Formula & Space group & System & Theory & Remark & Result \\
\hline
CoAl$_{2}$ & P4/mmm & Si$_{\mathrm{Al}}$ defect, 1 of 16 replaced & PBEsol & - & substitution energy E$_{sub}$ 0.02 eV \\
MnSbTe & P3m1 & sheet, 3 layers & LDA & - & near-Fermi-level density of states (DOS, window half-width ≈ 0.2 eV) 0.608 states/eV per atom; near-E$_{F}$ spin polarization -4.07 %; highest spin magnetic moment among all atomic sites 2.909 μ_B \\
MnCo2Al & Fm-3m & Zr substituting for Co, 1 in 16 & SevenNet-0 (machine-learned potential) & - & substitution energy E$_{sub}$ 1.53 eV \\
cotunnite-type MnF2 & Pnma & (001) surface, 3.4 Å film & r2SCAN & not the ground state & ionization energy 6.01 eV \\
FeCo6Ni2 & Immm & (110) surface, 9.3 Å film & r2SCAN & - & near-Fermi-level density of states (DOS, window half-width ≈ 0.2 eV) 0.886 states/eV per atom; highest spin magnetic moment among all atomic sites 3.052 μ_B \\
Sc$_{2}$NiIn$_{2}$Sn$_{4}$(100) slab & Cmmm & 4.2 Å thick film & HSE06 & - & near-Fermi-level density of states (DOS, window half-width ≈ 0.2 eV) 0.466 states/eV per atom \\
CuNb$_{2}$Se$_{6}$ & - & Sb$_{\mathrm{Se}}$ defect (site 2 of 3) in a sheet, 1 of 18 replaced & BLYP & - & near-Fermi-level density of states (DOS, window half-width ≈ 0.4 eV) 0.425 states/eV per atom \\
Ba2RhPdGa & P4/nmm & neutral Pd-on-Ga antisite, 30-atom cell & PBEsol & - & near-Fermi-level density of states (DOS, window half-width ≈ 0.4 eV) 0.502 states/eV per atom \\
PtCu$_{2}$Al(110) slab & F-43m & 6.3 Å thick film & PBEsol & doubtful & near-Fermi-level density of states (DOS, window half-width ≈ 0.2 eV) 0.437 states/eV per atom \\
B20 PtAl & P213 & Pd substituting for Al, 1 in 16 & HSE06 & - & substitution energy E$_{sub}$ 2.50 eV \\
TaSnS$_{4}$ & P2$_{1}$/m & freestanding sheet, number of layers: 1 & rVV10 & doubtful & near-Fermi-level density of states (DOS, window half-width ≈ 0.2 eV) 0.239 states/eV per atom \\
Ti4CO & I41md & (110) surface, 9.9 Å film & r²SCAN+D3(BJ) & doubtful: it includes the strain energy of another functional's geometry & specific surface energy 3.29 J/m^2 \\